Calculated properties

DFT-r2SCAN gives a neutral As-on-In antisite (next to 3 As and 1 Sb) in In8As7Sb [P-4m2] (32-atom cell) a mean outward shift of the defect site's first shell of neighbours of -0.022 Å and a largest shift of a host atom of 0.145 Å.
DFT-r2SCAN predicts that a La atom occupying a Ba lattice site (next to 3 O) in IrBa6O2 [C2/m] (1 in every 18 substituted) has a density of states within about 0.4 eV of the Fermi level of 0.682 states/eV per atom.